DFT results

Crystal, Case, Theory, RPA relative energy of the fluorite structure [meV/atom], Magnitude of the energy difference from the fluorite phase (RPA) [meV/atom]
rutile-type O2Zr, type: fluorite, the RPA on a second structure type (on r2SCAN's orbitals), -25, 25